Simulation summary

Calculations on a Ge dangling-bond center with three Ge-O back bonds near the interface of nitrided GeO2 on (001)-oriented Ge (5.1 Å into the amorphous GeO2 from interface 1) with HSE06 (remark: one site in one model; shallow levels aren't counted; the defect moves or rebonds away from this site) yield a preferred charge state for a Fermi level at the Ge valence-band edge of 1 e and a stable charge state with the Fermi level at the conduction band minimum of Ge of -1 e. Calculations on three-coordinated Ge defect (2 × Ge, 1 × O neighbors) near the interface of Ge(001) with HfO2 (0.3 Å into the Ge from interface 2, the lower (001) face of Ge against HfO2) with TASK (remark: one site in one model; shallow levels aren't counted) yield a preferred charge state for a Fermi level at the Ge valence-band edge of 0.00 e and a stable charge state with the Fermi level at the conduction band minimum of Ge of -1 e. Calculations on a germanium dangling bond back-bonded to three germanium atoms near the interface of Al2O3 with Ge(001) (0.3 Å into the Ge from interface 1, the upper (001) face of Ge against Al2O3) with TASK (remark: one site in one model; shallow levels aren't counted; includes a wider rearrangement of the stack) yield a preferred charge state for a Fermi level at the Ge valence-band edge of 1 e and a stable charge state with the Fermi level at the conduction band minimum of Ge of -1 e.